| crystal | case | theory | remark | log10 of the rate per bond in s⁻¹ (in equilibrium with the gas at 1 bar, 25 °C) |
|---|---|---|---|---|
| HfSiO₄ in the amorphous state | reaction Si-O + NH3 → Si-NH2 + H-O of one molecule with one Si-O bond, for one 1.6 Å Si–O bond chosen for its low-energy transition state, attacked Si coordinated by 4 O, leaving O by 2 Si, Si–O–Si angle 130° | transition-state theory on r2SCAN+rVV10 | not checked against measurements; a learned potential made the glass; other bonds change too; may be several orders of magnitude too high; the search is unsure in glasses with a metal; the attacked bond doesn't fully break; no tunnelling or back reaction | -10.4 |